- (010)-oriented Zn4HgS2Te3 surface (Cm), 6.2 Å film: DFT-r2SCAN theoretical band gap 2.02 eV
- (110)-oriented Co2RhFe3 surface (P4/mmm), 6.0 Å film: DFT-PBEsol net moment 2.17 μB/atom
- NbIr4Al5 (P4/mmm): MS-B86bl density of states within about 0.2 eV of the Fermi level 0.241 states/eV per atom
- Ga4P3As (Cc), neutral point defect O_i, 32-atom cell: r2SCAN+D3(BJ) theoretical widest gap near the Fermi level 1.427 eV, theoretical gap between filled and empty levels 1.427 eV; vs measured: GaP0.75As0.25 (alloy, F-43m): band gap 2.12 eV (300 K, indirect, single-crystal epitaxial film, optical measurement)
- SnTi2HfS8 (C2/m), point defect As_S (next to 1 Hf and 2 Ti), 1 in 32: DFT-r2SCAN density of states within about 0.4 eV of the Fermi level 0.214 states/eV per atom
- InAu2Sb (P-6m2): MS-B86bl density of states within about 0.2 eV of the Fermi level 0.332 states/eV per atom, mean Fermi velocity 9.721 10⁵ m/s
- Ag6Pd7 (R-3m): PET-MAD-S 1.6 (machine-learned potential) volume 16.9 Å³/atom
- TiP2S6 (R3), sheet, 1 layer: rVV10 electron affinity 5.15 eV
- Al2Pt4ScY (P-6m2), point defect Ge_Al, 1 in 8: DFT-PBEsol substitution energy 0.71 eV
- (001)-oriented Ga2CdGeO6 surface (C2/c), 5.2 Å film: DFT-r2SCAN ionization energy 7.06 eV
- Ca3GeN3 (R-3), neutral point defect V_Ca, 28-atom cell: DFT-HSE06 theoretical widest gap near the Fermi level 0.975 eV, theoretical gap between filled and empty levels 0.975 eV
- Zn3HgS3Te (P3m1), point defect P_Te, 1 in 4: HSE12s theoretical gap between filled and empty levels 0.000 eV
- Sc3LaO6 (R3): DFT-PBEsol (remark: doubtful) hole mass (harmonic mean over directions) 2.121 m_e
- Ca3Sr2Ba4 (C2/m): r2SCAN+SOC (remark: doubtful: it includes the strain energy of another functional's geometry) energy of formation 0.03 eV/atom
- Mo4NbTa2Ti (R-3m), neutral point defect Ti_Ta, 32-atom cell, from the pure elements: DFT-PBEsol defect formation energy 0.35 eV
- TaTlSe3 (Pnma): DFT-HSE06 theoretical band gap 0.90 eV
- K5CuSb2 (R-3m), Ni substituting for Cu, 1 in 4: DFT-r2SCAN lattice constant a 5.936 Å, lattice constant c 28.07 Å, mean distance from the doped site to its 2 nearest neighbours 2.455 Å, change in volume per atom -0.226 %
- orthorhombic BeSiN2 (Pna21), (100) surface, 12.4 Å film: DFT-HSE06 theoretical band gap 3.79 eV
- CoNiAuAgSn4 (Cm): DFT-r2SCAN mean distance from Ni to its 8 nearest neighbours 2.631 Å, mean distance from Co to its 8 nearest neighbours 2.614 Å
- HfZr4C5 (I4/mmm), (110) surface, 7.0 Å film: DFT-HSE06 work function 3.79 eV
- AgBa2O6I (R-3): DFT-r2SCAN lattice constant a 6.041 Å, lattice constant c 14.46 Å
- tetragonal BaO2 (I4/mmm), point defect Si_O, 1 in 16: DFT-r2SCAN theoretical widest gap near the Fermi level 1.134 eV, theoretical gap between filled and empty levels 0.949 eV
- (101)-oriented Cu7Ag3 surface (P4/mmm), 5.6 Å film: DFT (LDA) work function 4.81 eV
- Al3Ga3P2As4 (Pmm2): DFT-r2SCAN theoretical widest gap near the Fermi level 1.691 eV, theoretical gap between filled and empty levels 1.691 eV
- double perovskite Sr2AlTaO6 (Fm-3m), Ba substituting for Sr, 1 in 8: DFT-r2SCAN substitution energy 0.44 eV
- Ti2Sn3Se10 (C2/m), sheet, 1 layer: HSE06+D3(BJ) (remark: doubtful: it includes the strain energy of another functional's geometry) energy of formation -0.53 eV/atom
- SnGe2Si4 (P1): SCAN density of states within about 0.4 eV of the Fermi level 0.093 states/eV per atom
- ZnLaSi (P-6m2), point defect Au_Zn, 1 in 8: DFT-HSE06 substitution energy -0.51 eV
- BiAlPt2ZrHf (I-4): PET-MAD-S 1.6 (machine-learned potential) bulk modulus 129 GPa
- (11-20)-oriented GaSc4GeC2 surface (P-6m2), 4.9 Å film: BEEF-vdW (remark: doubtful: it includes the strain energy of another functional's geometry) surface energy 1.47 J/m2
- ScZr3Ru4 (R-3m), Mg substituting for Sc, 1 in 4: DFT-r2SCAN lattice constant a 4.580 Å, lattice constant c 22.41 Å, mean distance from the doped site to its 8 nearest neighbours 2.833 Å, change in volume per atom -0.605 %
- plumboselite (Pb3SeO5) (Cmc21), point defect Sb_Se, 1 in 4: optB88-vdW theoretical widest gap near the Fermi level 2.368 eV, theoretical gap between filled and empty levels 0.159 eV